Computed values

- RuMgAgF₆ (space group P3̄1c): DFT-r2SCAN 1D u_rms(Ag) at 0 K 0.046 Å, 1D u_rms(Mg) at 0 K 0.055 Å, 1D u_rms(Ru) at 0 K 0.038 Å, 1D u_rms(F) at 0 K 0.067 Å
- CaO₃ (space group Aea2): DFT-r2SCAN 1D u_rms(Ca) at 0 K 0.050 Å, 1D u_rms(O) at 0 K 0.064 Å
- CdHgTe₂ (space group R3m): r2SCAN+rVV10 1D u_rms(Hg) at 0 K 0.050 Å, 1D u_rms(Cd) at 0 K 0.050 Å, 1D u_rms(Te) at 0 K 0.044 Å
- AgY₅Se₈ (space group F4̄3m): r2SCAN+rVV10 1D u_rms(Ag) at 0 K 0.050 Å, 1D u_rms(Y) at 0 K 0.043 Å, 1D u_rms(Se) at 0 K 0.045 Å
- Cs2Pd3Se4 (space group Fmmm): r2SCAN+rVV10 1D u_rms(Cs) at 0 K 0.049 Å, 1D u_rms(Pd) at 0 K 0.041 Å, 1D u_rms(Se) at 0 K 0.045 Å
- Fe₉O₁₀ (space group P1̄): r2SCAN+U 1D u_rms(Fe) at 0 K 0.042 Å, 1D u_rms(O) at 0 K 0.055 Å
- Pt: DFT-r2SCAN 1D u_rms(Pt) at 0 K 0.030 Å
- ZnSeO₃ (space group P2₁/c): DFT-r2SCAN 1D u_rms(Zn) at 0 K 0.045 Å, 1D u_rms(Se) at 0 K 0.040 Å, 1D u_rms(O) at 0 K 0.063 Å